Simulation summary

With PBEsol, we obtain for ordered Sn0.5Ge0.5Te (Cm) a distance from tellurium to the closest atom in its first coordination shell of 2.870 angstrom and a d_max from Te to its first coordination shell of 3.210 angstrom.